Calculated properties

formula  system  method  result
Mo2GaC MAX phase  -  WC  density of electronic states g(E) within roughly 0.2 eV on either side of the Fermi level 0.568 states/eV per atom
MnP-type VAs  under biaxial strain of +2% in the (010) plane  PBE  density of electronic states g(E) within roughly 0.2 eV on either side of the Fermi level 0.630 states/eV per atom; E(ε) − E(0) 9.436 meV atom⁻¹; average in-plane stress (tensile positive) 4.835 GPa